HSE06 hybrid DFT gives MgNbOsAl in F-43m a formation energy of -0.44 eV per atom. HSE06 hybrid DFT predicts that La3RhS2 in I4/mmm has a calculated band gap of 0.00 eV.